Simulation summary

Task: estimate the PBEsol ΔSCF on HSE06 geometries result for an In atom (bonded to 4 O at 1.95 to 2.20 Å; 3.1 Å from the defect's centre; 0.7 Å into the amorphous SiO2 from the interface) at an O vacancy with added H (charge +3; 1.2 Å into the amorphous InGaZnO4 from the interface) in a stack of amorphous SiO2 on amorphous InGaZnO4 (remark: atoms' shifts narrowly missed their lab check; one small model of the interface; includes a wider rearrangement of the stack; atoms move off their sites; the passivant doesn't stay bonded at the defect; a final state kept from drawing electrons into an empty level).
Answer: In 3d core-level shift relative to the same atom in the defect-free structure 1.40 eV, In 3d initial-state shift referenced to the same atom without the defect 1.48 eV and In 3d ΔBE, final-state part (with defect minus without, same atom) -0.08 eV

Task: estimate the LAK ΔSCF on r²SCAN geometries result for an In atom (neighbours O at 2.05, 2.11, 2.22, 2.25, 2.27 and 2.61 Å; nearest metal Zn at 3.04 Å; 2.66 Å from the defect) at interstitial H (charge +1; as a hydroxyl; nearest metals Ga at 2.4 Å, In at 2.5 Å, In at 2.7 Å, In at 2.9 Å and In at 3.0 Å) in InGaZnO4 in the amorphous phase (remark: not checked against measurements; a learned potential made the glass; without the cell's charged background, about 0.2 eV higher per unit of positive charge).
Answer: ΔEB(In 3d) with respect to the pristine-film In average 0.28 eV

Task: estimate the HSE06 ΔSCF result for an In atom (bonded to 3 O at 2.11 to 2.21 Å and 1 Ga at 2.71 Å; 1.6 Å from the defect's centre; 1.0 Å into the amorphous In3GaZn2O8 from the interface) at an O vacancy (charge 0; 0.1 Å into the amorphous In3GaZn2O8 from the interface) in a stack of a-Al2O3 on a-In3GaZn2O8 (remark: atoms' shifts narrowly missed their lab check; one small model of the interface; not converged with the cell's size).
Answer: In 3d core-level shift relative to the same atom in the defect-free structure -0.13 eV

Q: What does HSE06 ΔSCF on r²SCAN geometries give for an In atom (neighbours O at 2.05, 2.12, 2.17, 2.17 and 2.20 Å; nearest metal Zn at 2.96 Å; 2.46 Å from the defect) at an O vacancy (charge +2; the missing O was bonded to 3 In; nearest metals In at 2.3 Å, In at 2.5 Å, In at 3.0 Å, In at 3.2 Å and In at 3.3 Å) in amorphous oxide with a metal composition of In:Ga:Zn = 5:1:6 (remark: not checked against measurements; a learned potential made the glass; includes a lasting rearrangement of the glass; without the cell's charged background, about 0.2 eV higher per unit of positive charge)?
A: The ΔEB(In 3d) with respect to the pristine-film In average is 0.34 eV.